Calculated properties

Task: estimate the HISS result for a N_O-Li_Zn pair in monoclinic IGZO (InGaZnO4) (space group P2/m) (cations ordered, O site, first shell of 2 Ga + 2 Zn with mean distance 1.99 Å, m_tot = 1 μB at q = +3 and 2 μB at q = +2, metastable (not lowest-energy) state at q = +2) (remark: one charge is never the lowest (negative U)).
Answer: mass-weighted displacement ΔQ between the charge states (+3/+2) 4.08 amu^½ Å and largest displacement of an atom between the charge states (+3/+2) 0.31 Å